Computed values

the scandium niobium iron carbide Sc3Nb4FeC8 (space group R-3m, No. 166) (double counting: fixed, bands: r2scan, kelvin: 600) was studied in r2SCAN+DMFT at 600 K with a fixed double counting, paramagnetic, where its paramagnet's gap by DMFT equals 0.0 eV, its mass enhancement by DMFT equals 1.34, its electronic heat capacity coefficient γ by DMFT, per formula unit equals 19.8 mJ/(mol K²), its paramagnet's largest lasting local moment along one axis by DMFT equals 0.54 μB and its largest instantaneous local moment along one axis by DMFT equals 1.69 μB.